Simulation summary

With HSE06 on r2SCAN geometries, we obtain for the recoil ejection of F from the surface of monoclinic-phase HfO₂ (1̄11), bare, then loaded with HF at 0.8 per square nanometre (F atom 0.81 Å below the topmost atom, with 2 F-Hf bonds to the surface, recoil along the outward surface normal, 1.31 nm² cell, 0 K) (remark: not checked against measurements) a rigid dissociation energy for loss of neutral F (no atoms relaxed) of 7.27 eV.
Calculations on the recoil ejection of ZrBr3 from the surface of m-ZrO₂(1̄11) surface, modified from bare by replacing O with 2 Br (6.8 nm⁻²) (recoil group: whole ZrBr₃, direction: outward normal, Zr-Br bonds to surface: 3, depth of group's Zr below highest atom: 2.12 Å, cell: 1.33 nm², temperature: 0 K) with r2SCAN+rVV10 on r2SCAN geometries (remark: not checked against measurements) yield a ΔE for removal of neutral ZrBr₃ to infinity (all atoms frozen) of 4.94 eV.
Calculations on the recoil ejection of Cl from the surface of hydroxylated α-Al2O3(0001), with 15.3 bridging OH per nm², then modified (OH replaced by Cl: 0.7 per nm²) (PKA: outermost Cl with 1 Cl–Al bond to the surface, direction: outward normal, cell: 1.37 nm², temperature: 0 K) with RPBE on r2SCAN geometries (remark: not checked against measurements) yield a rigid dissociation energy for loss of neutral Cl (no atoms relaxed) of 4.67 eV.